Calculated properties

At the r2SCAN+rVV10 level, Nb2MoS6 (space group C2/m) shows an interband ε2 (3 eV) of 4.3 and an interband ε2 (5 eV) of 12.
At the r2SCAN+rVV10 level, TaTiSe4 (space group C2/m) shows a states at Fermi level with spin-orbit coupling of 0.39 per eV per atom.
According to r²SCAN, ReLa6O12 (space group R-3) has an other spins edge below the valence band top of 2.12 eV and an other spins edge above the conduction band bottom of 0.31 eV.
According to r2SCAN+rVV10, InNaGeTe4 (space group I-4) has a quadrupole coupling size (In) of 179 MHz, a highest NQR line (In) of 29.8 MHz, a field gradient Vzz (Ge) of 0.75 ×10²¹ V/m², a field gradient's asymmetry (Ge) of 0.00, a quadrupole coupling size (Ge) of 3.54 MHz and a highest NQR line (Ge) of 0.590 MHz.
At the r2SCAN+rVV10 level, SrAs (space group P-6m2) shows an electron mass (in the ab plane) of 0.80 m_e and an electron mass (along c) of 0.065 m_e.
According to r²SCAN, InAg3Cu (space group P-1) has a mean Bader charge (Cu) of 0.00 e, a mean Bader charge (Ag) of -0.13 e and a mean Bader charge (In) of 0.38 e.
According to r2SCAN+rVV10, Na5H29I2O24 (space group P-1) has a mean Bader charge (Na) of 0.90 e, a mean Bader charge (H) of 0.62 e, a mean Bader charge (I) of 3.55 e and a mean Bader charge (O) of -1.23 e.
At the r2SCAN+U level, AlNiTlF6 (space group P312) shows a formation energy of -2.92 eV/atom.
At the r2SCAN+rVV10 shifted to the HSE06 gap level, SnTlLiSe2 (space group C2/m) shows a refractive index at long wavelengths of 3.08, an electronic permittivity of 9.49, a refractive index at 589 nm of 4.00, a birefringence at long wavelengths of 0.342, a birefringence at 589 nm of 1.436 and an onset of direct absorption at 1 per μm of 1.47 eV.
At the r²SCAN level, CuY3 (space group Cmcm) shows a volume of 27.7 Å³/atom.
According to r2SCAN+rVV10, Ba3Si4As6 (space group P2_1/m) has an electrons per atom (filled shells, Ba 5p) of 6.0, a band centre from the valence band top (filled shells, Ba 5p) of -13.62 eV, an electrons per atom (filled shells, Si 3p) of 2.5, an electrons per atom (filled shells, As 4s) of 1.7, a band centre from the valence band top (filled shells, As 4s) of -10.42 eV and an electrons per atom (filled shells, As 4p) of 4.1.
At the r2SCAN+rVV10 level, HfAg3Y3Te8 (space group R-3m) shows an electron effective mass of 0.57 m_e.
At the HSE level, MnNi2Cl6 (space group C2/m) shows a computed least direct gap of 3.71 eV.
At the r²SCAN level, RuNaF5 (space group C2/c) shows a distance to the next valence band of its spin of 0.68 eV.
According to r²SCAN, Al3Hf2Si2 (space group C2/m) has a reflectance (450 nm) of 54 %, a reflectance (550 nm) of 52 %, a reflectance (633 nm) of 55 % and a reflectance (650 nm) of 55 %.
At the r2SCAN+U level, BiCrP2O8 (space group P-3m1) shows an electron effective mass of 3.30 m_e.